Simulation summary

We ran scalar-relativistic r²SCAN on the Se–Te pair (neutral atoms, isolated) (lowest-energy electronic solution found) and found that its splitting between the two lowest-energy electron configurations found (R = 0.3 Å) is 0.24 eV, its splitting between the two lowest-energy electron configurations found (R = 0.35 Å) is 0.05 eV, its splitting between the two lowest-energy electron configurations found (R = 0.4 Å) is 0.09 eV, its splitting between the two lowest-energy electron configurations found (R = 0.45 Å) is 0.03 eV, its splitting between the two lowest-energy electron configurations found (R = 0.5 Å) is 0.02 eV and its splitting between the two lowest-energy electron configurations found (R = 0.6 Å) is 0.07 eV.